{"formula": "a-InGaZnO₄", "case": "O atom (bonded to 1 In and 2 Ga; 3.82 Å from the defect) at interstitial H (charge +1; as a hydroxyl; nearest metals Ga at 2.4 Å, Ga at 2.7 Å, Zn at 2.7 Å, Ga at 2.8 Å and Ga at 3.2 Å)", "xc": "r2SCAN", "remark": "not checked against measurements; a learned potential made the glass; includes a lasting rearrangement of the glass; without the cell's charged background, about 0.2 eV higher per unit of positive charge; with the core hole its sign may differ", "initial-state O 1s binding-energy shift (relative to its element's mean in the defect-free film) [eV]": 0.46, "initial-state O 1s binding-energy shift (relative to the same atom without the defect) [eV]": -0.05}